Computed values

* Mo3S4Te4V (space group Pm), I(Te) (site 3 of 4), sublattice concentration 1/8: r2SCAN+D3(BJ) density of states N(E) averaged over approximately EF ± 0.4 eV 0.403 states/eV per atom
* BrF4K (space group I4/mcm), O(F), sublattice concentration 1/16: WC net magnetic moment of the simulation cell (spin only) 1 μ_B, largest single-site spin moment (m_max) 0.463 μ_B